Simulation summary

According to r2SCAN with half a core hole, an O atom (neighbours Ga at 1.91 Å (which has 4 O), In at 2.21 Å (4 O), In at 2.33 Å (6 O), In at 2.42 Å (6 O); 1.95 Å from the defect) at an O vacancy (charge +2; the missing O was bonded to 3 In and 1 Zn; nearest metals In at 2.2 Å, Zn at 2.3 Å, In at 2.4 Å, In at 2.6 Å and Ga at 3.1 Å) in amorphous InGaZnO4 (1 eV broadening, energy scale calibrated to ZnO's measured peak) (remark: such values missed their lab check; a learned potential made the glass) has a photon energy at which the O K-edge absorption cross section first reaches 0.25 Mb of 531.76 eV, a centroid energy of the O K-edge absorption spectrum between 528 and 548 eV of 538.17 eV, an O K-edge XANES peak energy (peak 1 of 3) of 533.8 eV, a hν at the 2nd of 3 O K-edge absorption maxima of 535.7 eV and an O K-edge XAS peak energy E_peak (3rd of 3) of 546.3 eV.